| Crystal | Space group | Case | Functional | Remark | χ (semilocal DFT) [eV] | Semilocal ionisation potential IP = E_vac − E_V [eV] |
|---|---|---|---|---|---|---|
| orthorhombic BeGeN2 | Pna21, No. 33 | (010) face | r2SCAN | - | 2.22 | 6.42 |
| tetragonal CuCd2GaTe4 (copper cadmium gallium telluride) | I-42m, No. 121 | (110) face | r2SCAN+rVV10 | - | 4.29 | 5.09 |
| monoclinic PrTaO4 (praseodymium tantalum oxide) | P21/c, No. 14 | (100) face | r2SCAN+rVV10 | about 1.0 eV more on a face of like energy; 4f levels left out | 2.05 | 6.14 |
| cubic CsAlO2 (cesium aluminum oxide) | Fd-3m, No. 227 | (111) face | r2SCAN+rVV10 | - | -0.78 | 4.61 |